DFT results

| Compound | Space group | Method | B0 [GPa] |
|---|---|---|---|
| Ag₂CaCs₂MgS₄ | C222, No. 21 | SevenNet-0+D3(BJ) (machine-learned potential) | 24 |